DFT results

## Pd5Cu5B2 (#216), at the r2SCAN equilibrium geometry
r2SCAN with spin–orbit coupling + Boltzmann transport with a constant relaxation time results
remark: the same calculation in r2SCAN missed its lab check on Hall coefficients for a constant mean free path; may not be converged
ordinary weak-field Hall coefficient at 295 K (negative if electron-like): -3.67 ×10⁻¹⁰ m³/C

## NaMo6Se8 (#148), at the r2SCAN equilibrium geometry
r2SCAN + Boltzmann transport with a constant relaxation time results
remark: this method missed its lab check on Hall coefficients for a constant mean free path
ordinary weak-field Hall coefficient at 295 K (negative if electron-like) (field along a): 11.6 ×10⁻¹⁰ m³/C
ordinary weak-field Hall coefficient at 295 K (negative if electron-like) (field along c): 7.96 ×10⁻¹⁰ m³/C
ordinary weak-field Hall coefficient at 295 K (negative if electron-like) (averaged over directions): 10.4 ×10⁻¹⁰ m³/C

## PdAl2 (Fm-3m), r2SCAN structure
r2SCAN + Boltzmann transport with a constant relaxation time results
remark: this method missed its lab check on Hall coefficients for a constant mean free path
ordinary weak-field Hall coefficient at 295 K (negative if electron-like): 0.741 ×10⁻¹⁰ m³/C

## HfVP (#62), r²SCAN geometry, b < a < c setting
HSE06 + Boltzmann transport with a constant mean free path results
remark: the same calculation in r2SCAN missed its lab check; a component's sign depends on the scattering that is assumed
ordinary weak-field Hall coefficient at 295 K (negative if electron-like) (field along a): 1.80 ×10⁻¹⁰ m³/C
ordinary weak-field Hall coefficient at 295 K (negative if electron-like) (field along b): 2.79 ×10⁻¹⁰ m³/C
ordinary weak-field Hall coefficient at 295 K (negative if electron-like) (field along c): -5.07 ×10⁻¹⁰ m³/C
ordinary weak-field Hall coefficient at 295 K (negative if electron-like) (averaged over directions): -0.157 ×10⁻¹⁰ m³/C

## CaCoSi (#129), at the r2SCAN equilibrium geometry
HSE06 + Boltzmann transport with a constant relaxation time results
remark: the same calculation in r2SCAN missed its lab check on Hall coefficients for a constant mean free path; without dispersion, so weakly bound layers or chains may lie too far apart
ordinary weak-field Hall coefficient at 295 K (negative if electron-like) (field along a): 2.44 ×10⁻¹⁰ m³/C
ordinary weak-field Hall coefficient at 295 K (negative if electron-like) (field along c): 2.73 ×10⁻¹⁰ m³/C
ordinary weak-field Hall coefficient at 295 K (negative if electron-like) (averaged over directions): 2.53 ×10⁻¹⁰ m³/C

## LaIrGe (#109), at the r2SCAN equilibrium geometry
LAK + Boltzmann transport with a constant mean free path results
remark: the same calculation in r2SCAN missed its lab check
ordinary weak-field Hall coefficient at 295 K (negative if electron-like) (field along a): 4.89 ×10⁻¹⁰ m³/C
ordinary weak-field Hall coefficient at 295 K (negative if electron-like) (field along c): -0.472 ×10⁻¹⁰ m³/C
ordinary weak-field Hall coefficient at 295 K (negative if electron-like) (averaged over directions): 3.10 ×10⁻¹⁰ m³/C

## L21 Cu2HfAl, at the r2SCAN equilibrium geometry
r2SCAN with spin–orbit coupling + Boltzmann transport with a constant relaxation time results
remark: the same calculation in r2SCAN missed its lab check on Hall coefficients for a constant mean free path
ordinary weak-field Hall coefficient at 295 K (negative if electron-like): -2.23 ×10⁻¹⁰ m³/C

## B19 AuCd, r²SCAN geometry, b < a < c setting
r2SCAN + Boltzmann transport with a constant relaxation time results
remark: this method missed its lab check on Hall coefficients for a constant mean free path; the mean Hall coefficient's sign depends on the scattering that is assumed
ordinary weak-field Hall coefficient at 295 K (negative if electron-like) (field along a): 0.046 ×10⁻¹⁰ m³/C
ordinary weak-field Hall coefficient at 295 K (negative if electron-like) (field along b): -0.423 ×10⁻¹⁰ m³/C
ordinary weak-field Hall coefficient at 295 K (negative if electron-like) (field along c): 0.018 ×10⁻¹⁰ m³/C
ordinary weak-field Hall coefficient at 295 K (negative if electron-like) (averaged over directions): -0.120 ×10⁻¹⁰ m³/C

## Li2MgPb (Fm-3m), r2SCAN structure
HSE06 + Boltzmann transport with a constant relaxation time results
remark: the same calculation in r2SCAN missed its lab check on Hall coefficients for a constant mean free path; the mean Hall coefficient's sign depends on the scattering that is assumed
ordinary weak-field Hall coefficient at 295 K (negative if electron-like): -1.96 ×10⁻¹⁰ m³/C

## LaPdCd (#189), at the r2SCAN equilibrium geometry
LAK + Boltzmann transport with a constant mean free path results
remark: the same calculation in r2SCAN missed its lab check
ordinary weak-field Hall coefficient at 295 K (negative if electron-like) (field along a): -1.01 ×10⁻¹⁰ m³/C
ordinary weak-field Hall coefficient at 295 K (negative if electron-like) (field along c): -2.03 ×10⁻¹⁰ m³/C
ordinary weak-field Hall coefficient at 295 K (negative if electron-like) (averaged over directions): -1.35 ×10⁻¹⁰ m³/C

## C40 NbSi2 (P6222), r2SCAN structure
LAK + Boltzmann transport with a constant relaxation time results
remark: the same calculation in r2SCAN missed its lab check on Hall coefficients for a constant mean free path; the mean Hall coefficient's sign depends on the scattering that is assumed
ordinary weak-field Hall coefficient at 295 K (negative if electron-like) (field along a): -2.10 ×10⁻¹⁰ m³/C
ordinary weak-field Hall coefficient at 295 K (negative if electron-like) (field along c): 3.06 ×10⁻¹⁰ m³/C
ordinary weak-field Hall coefficient at 295 K (negative if electron-like) (averaged over directions): -0.382 ×10⁻¹⁰ m³/C

## K (#229)
PBEsol + Boltzmann transport with electron-phonon scattering results
remark: the same calculation in r2SCAN missed its lab check on Hall coefficients for a constant mean free path
ordinary weak-field Hall coefficient at 295 K (negative if electron-like): -4.41 ×10⁻¹⁰ m³/C
phonon-limited Hall mobility at 295 K: 74 cm²/(V s)

## epsilon1-Cu3Ge, r2SCAN-relaxed structure, a < c < b
HSE06 + Boltzmann transport with a constant mean free path results
remark: the same calculation in r2SCAN missed its lab check
ordinary weak-field Hall coefficient at 295 K (negative if electron-like) (field along a): 1.37 ×10⁻¹⁰ m³/C
ordinary weak-field Hall coefficient at 295 K (negative if electron-like) (field along b): 0.708 ×10⁻¹⁰ m³/C
ordinary weak-field Hall coefficient at 295 K (negative if electron-like) (field along c): 1.19 ×10⁻¹⁰ m³/C
ordinary weak-field Hall coefficient at 295 K (negative if electron-like) (averaged over directions): 1.09 ×10⁻¹⁰ m³/C

## PdGa (P213), r2SCAN structure
PBEsol + Boltzmann transport with a constant relaxation time results
remark: the same calculation in r2SCAN missed its lab check on Hall coefficients for a constant mean free path
ordinary weak-field Hall coefficient at 295 K (negative if electron-like): 4.03 ×10⁻¹⁰ m³/C

## CaAl2Si2 (P-3m1), r2SCAN structure
PBEsol + Boltzmann transport with a constant relaxation time results
remark: the same calculation in r2SCAN missed its lab check on Hall coefficients for a constant mean free path; a component's sign depends on the scattering that is assumed; may not be converged; so anisotropic that a polycrystal's value can lie far from the mean
ordinary weak-field Hall coefficient at 295 K (negative if electron-like) (field along a): 2.37 ×10⁻¹⁰ m³/C
ordinary weak-field Hall coefficient at 295 K (negative if electron-like) (field along c): -7.44 ×10⁻¹⁰ m³/C
ordinary weak-field Hall coefficient at 295 K (negative if electron-like) (averaged over directions): -0.903 ×10⁻¹⁰ m³/C

## Li2CdPb (#216), at the r2SCAN equilibrium geometry
r2SCAN + Boltzmann transport with a constant relaxation time results
remark: this method missed its lab check on Hall coefficients for a constant mean free path; the lattice has imaginary phonons at 295 K in one or more functionals
ordinary weak-field Hall coefficient at 295 K (negative if electron-like): -4.70 ×10⁻¹⁰ m³/C

## D022 Al3Hf, at the r2SCAN equilibrium geometry
r2SCAN with spin–orbit coupling + Boltzmann transport with a constant relaxation time results
remark: the same calculation in r2SCAN missed its lab check on Hall coefficients for a constant mean free path; a component's sign depends on the scattering that is assumed
ordinary weak-field Hall coefficient at 295 K (negative if electron-like) (field along a): -0.428 ×10⁻¹⁰ m³/C
ordinary weak-field Hall coefficient at 295 K (negative if electron-like) (field along c): 1.11 ×10⁻¹⁰ m³/C
ordinary weak-field Hall coefficient at 295 K (negative if electron-like) (averaged over directions): 0.084 ×10⁻¹⁰ m³/C

## ZrRhGa (#189), at the r2SCAN equilibrium geometry
r2SCAN + Boltzmann transport with a constant relaxation time results
remark: this method missed its lab check on Hall coefficients for a constant mean free path; so anisotropic that a polycrystal's value can lie far from the mean
ordinary weak-field Hall coefficient at 295 K (negative if electron-like) (field along a): -1.80 ×10⁻¹⁰ m³/C
ordinary weak-field Hall coefficient at 295 K (negative if electron-like) (field along c): 4.24 ×10⁻¹⁰ m³/C
ordinary weak-field Hall coefficient at 295 K (negative if electron-like) (averaged over directions): 0.212 ×10⁻¹⁰ m³/C

## SnP3 (R-3m), r2SCAN structure
r2SCAN with spin–orbit coupling + Boltzmann transport with a constant mean free path results
remark: the same calculation in r2SCAN missed its lab check
ordinary weak-field Hall coefficient at 295 K (negative if electron-like) (field along a): -3.21 ×10⁻¹⁰ m³/C
ordinary weak-field Hall coefficient at 295 K (negative if electron-like) (field along c): -0.427 ×10⁻¹⁰ m³/C
ordinary weak-field Hall coefficient at 295 K (negative if electron-like) (averaged over directions): -2.28 ×10⁻¹⁰ m³/C

## Rh3Se8 (#148), at the r2SCAN equilibrium geometry
r2SCAN + Boltzmann transport with a constant relaxation time results
remark: this method missed its lab check on Hall coefficients for a constant mean free path; so anisotropic that a polycrystal's value can lie far from the mean
ordinary weak-field Hall coefficient at 295 K (negative if electron-like) (field along a): -4.57 ×10⁻¹⁰ m³/C
ordinary weak-field Hall coefficient at 295 K (negative if electron-like) (field along c): -12.3 ×10⁻¹⁰ m³/C
ordinary weak-field Hall coefficient at 295 K (negative if electron-like) (averaged over directions): -7.14 ×10⁻¹⁰ m³/C

## eta-AuSn4 (#68), structure optimized with r2SCAN, axes chosen so that b > a > c
PBEsol + Boltzmann transport with a constant mean free path results
remark: the same calculation in r2SCAN missed its lab check
ordinary weak-field Hall coefficient at 295 K (negative if electron-like) (field along a): 1.88 ×10⁻¹⁰ m³/C
ordinary weak-field Hall coefficient at 295 K (negative if electron-like) (field along b): 0.610 ×10⁻¹⁰ m³/C
ordinary weak-field Hall coefficient at 295 K (negative if electron-like) (field along c): -1.08 ×10⁻¹⁰ m³/C
ordinary weak-field Hall coefficient at 295 K (negative if electron-like) (averaged over directions): 0.469 ×10⁻¹⁰ m³/C

## D022 Al3Ti (I4/mmm), r2SCAN structure
LAK + Boltzmann transport with a constant mean free path results
remark: the same calculation in r2SCAN missed its lab check; a component's sign depends on the scattering that is assumed
ordinary weak-field Hall coefficient at 295 K (negative if electron-like) (field along a): 2.07 ×10⁻¹⁰ m³/C
ordinary weak-field Hall coefficient at 295 K (negative if electron-like) (field along c): 2.53 ×10⁻¹⁰ m³/C
ordinary weak-field Hall coefficient at 295 K (negative if electron-like) (averaged over directions): 2.23 ×10⁻¹⁰ m³/C

## RhGa3 (#136), at the r2SCAN equilibrium geometry
r2SCAN with spin–orbit coupling + Boltzmann transport with a constant mean free path results
remark: the same calculation in r2SCAN missed its lab check; a component's sign depends on the scattering that is assumed
ordinary weak-field Hall coefficient at 295 K (negative if electron-like) (field along a): 7.96 ×10⁻¹⁰ m³/C
ordinary weak-field Hall coefficient at 295 K (negative if electron-like) (field along c): -27.3 ×10⁻¹⁰ m³/C
ordinary weak-field Hall coefficient at 295 K (negative if electron-like) (averaged over directions): -3.78 ×10⁻¹⁰ m³/C

## α-Ti (#194), at the r2SCAN equilibrium geometry
HSE06 + Boltzmann transport with a constant mean free path results
remark: the same calculation in r2SCAN missed its lab check; the lattice has imaginary phonons at 295 K in one or more functionals
ordinary weak-field Hall coefficient at 295 K (negative if electron-like) (field along a): -2.09 ×10⁻¹⁰ m³/C
ordinary weak-field Hall coefficient at 295 K (negative if electron-like) (field along c): -0.194 ×10⁻¹⁰ m³/C
ordinary weak-field Hall coefficient at 295 K (negative if electron-like) (averaged over directions): -1.46 ×10⁻¹⁰ m³/C

## YNiC2 (#38), r2SCAN-relaxed structure, a < b < c
LAK + Boltzmann transport with a constant relaxation time results
remark: the same calculation in r2SCAN missed its lab check on Hall coefficients for a constant mean free path; the lattice has imaginary phonons at 295 K in one or more functionals; a component's sign depends on the scattering that is assumed; so anisotropic that a polycrystal's value can lie far from the mean
ordinary weak-field Hall coefficient at 295 K (negative if electron-like) (field along a): 33.4 ×10⁻¹⁰ m³/C
ordinary weak-field Hall coefficient at 295 K (negative if electron-like) (field along b): 0.052 ×10⁻¹⁰ m³/C
ordinary weak-field Hall coefficient at 295 K (negative if electron-like) (field along c): 0.856 ×10⁻¹⁰ m³/C
ordinary weak-field Hall coefficient at 295 K (negative if electron-like) (averaged over directions): 11.4 ×10⁻¹⁰ m³/C

## SrIrGe3 (I4mm), r2SCAN structure
r2SCAN with spin–orbit coupling + Boltzmann transport with a constant relaxation time results
remark: the same calculation in r2SCAN missed its lab check on Hall coefficients for a constant mean free path; the mean Hall coefficient's sign depends on the scattering that is assumed
ordinary weak-field Hall coefficient at 295 K (negative if electron-like) (field along a): 2.58 ×10⁻¹⁰ m³/C
ordinary weak-field Hall coefficient at 295 K (negative if electron-like) (field along c): 3.90 ×10⁻¹⁰ m³/C
ordinary weak-field Hall coefficient at 295 K (negative if electron-like) (averaged over directions): 3.02 ×10⁻¹⁰ m³/C

## RbAu5 (#191), at the r2SCAN equilibrium geometry
HSE06 + Boltzmann transport with a constant mean free path results
remark: the same calculation in r2SCAN missed its lab check; a component's sign depends on the scattering that is assumed
ordinary weak-field Hall coefficient at 295 K (negative if electron-like) (field along a): -1.14 ×10⁻¹⁰ m³/C
ordinary weak-field Hall coefficient at 295 K (negative if electron-like) (field along c): -3.65 ×10⁻¹⁰ m³/C
ordinary weak-field Hall coefficient at 295 K (negative if electron-like) (averaged over directions): -1.97 ×10⁻¹⁰ m³/C

## BaCuBi (#194), at the r2SCAN equilibrium geometry
PBEsol + Boltzmann transport with a constant relaxation time results
remark: the same calculation in r2SCAN missed its lab check on Hall coefficients for a constant mean free path; without dispersion, so weakly bound layers or chains may lie too far apart; its Fermi surface is small, so slight doping could change this greatly; it has a gap, or nearly one, in some functional, so may be no metal; so anisotropic that a polycrystal's value can lie far from the mean
ordinary weak-field Hall coefficient at 295 K (negative if electron-like) (field along a): 300 ×10⁻¹⁰ m³/C
ordinary weak-field Hall coefficient at 295 K (negative if electron-like) (field along c): 688 ×10⁻¹⁰ m³/C
ordinary weak-field Hall coefficient at 295 K (negative if electron-like) (averaged over directions): 429 ×10⁻¹⁰ m³/C

## LiPdIn2 (#225), at the r2SCAN equilibrium geometry
LAK + Boltzmann transport with a constant mean free path results
remark: the same calculation in r2SCAN missed its lab check
ordinary weak-field Hall coefficient at 295 K (negative if electron-like): 2.69 ×10⁻¹⁰ m³/C

## hexagonal NbB2, at the r2SCAN equilibrium geometry
r2SCAN with spin–orbit coupling + Boltzmann transport with a constant mean free path results
remark: the same calculation in r2SCAN missed its lab check
ordinary weak-field Hall coefficient at 295 K (negative if electron-like) (field along a): -1.44 ×10⁻¹⁰ m³/C
ordinary weak-field Hall coefficient at 295 K (negative if electron-like) (field along c): -0.777 ×10⁻¹⁰ m³/C
ordinary weak-field Hall coefficient at 295 K (negative if electron-like) (averaged over directions): -1.22 ×10⁻¹⁰ m³/C

## BaPdAs2 (#63), structure optimized with r2SCAN, axes chosen so that b > a > c
r2SCAN + Boltzmann transport with a constant mean free path results
remark: this method missed its lab check; may not be converged; so anisotropic that a polycrystal's value can lie far from the mean
ordinary weak-field Hall coefficient at 295 K (negative if electron-like) (field along a): -7.44 ×10⁻¹⁰ m³/C
ordinary weak-field Hall coefficient at 295 K (negative if electron-like) (field along b): 2.64 ×10⁻¹⁰ m³/C
ordinary weak-field Hall coefficient at 295 K (negative if electron-like) (field along c): 15.6 ×10⁻¹⁰ m³/C
ordinary weak-field Hall coefficient at 295 K (negative if electron-like) (averaged over directions): 3.62 ×10⁻¹⁰ m³/C

## HfRhSn (#190), at the r2SCAN equilibrium geometry
r2SCAN + Boltzmann transport with a constant relaxation time results
remark: this method missed its lab check on Hall coefficients for a constant mean free path; so anisotropic that a polycrystal's value can lie far from the mean
ordinary weak-field Hall coefficient at 295 K (negative if electron-like) (field along a): -6.81 ×10⁻¹⁰ m³/C
ordinary weak-field Hall coefficient at 295 K (negative if electron-like) (field along c): -12.6 ×10⁻¹⁰ m³/C
ordinary weak-field Hall coefficient at 295 K (negative if electron-like) (averaged over directions): -8.76 ×10⁻¹⁰ m³/C